hybrid DFT (HSE06) predicts that ZnMg2S3 (P3m1, trigonal) has a theoretical direct gap Eg,dir of 3.774 eV.
DFT (r2SCAN) predicts that Ruddlesden–Popper Li2SrNb2O7 (I4/mmm, tetragonal) has an effective mass of electrons of 0.44 m_0.
RPA@r2SCAN predicts that Cr8Ni (I4/mmm, tetragonal) has a heat of formation of 0.11 eV per atom.
BLYP predicts that rosiaite-type PbSb2O6 (at 2.5 GPa) has a theoretical direct gap Eg,dir of 2.508 eV.
In the lab, S (orthorhombic, Fddd) at ambient pressure shows a band gap of 2.6 eV. HLE16 predicts that S (C2/c, monoclinic) (at 1.5 GPa) has a theoretical energy gap of 2.22 eV.
CAM-B3LYP predicts that Hg3Be5S7Se (P3m1, trigonal) (+1.6% equibiaxial strain in (10-10)) has a theoretical energy gap of 3.89 eV.
DFT (LDA) gives CsRbLa2O4 (P-6m2) an atomic volume of 19.3 Å³/atom.
GW (G0W0@PBEsol) gives B2 Mo0.5W0.5 (Pm-3m, cubic) a mean density of states in a window of roughly ±0.2 eV centred on EF of 0.530 states/eV per atom and a mean magnitude of the group velocity on the Fermi surface of 6.534 10⁵ m/s.